[r2SCAN meta-GGA] Ta2YbBa3O9 [P-3m1]: real dielectric function ε_1(633 nm) = 3.5, dielectric loss factor ε″ at 633 nm wavelength = 2.1
[HSE06 hybrid DFT] PtCu2Y2Sr2BaO10 [Cm]: computed band gap = 3.51 eV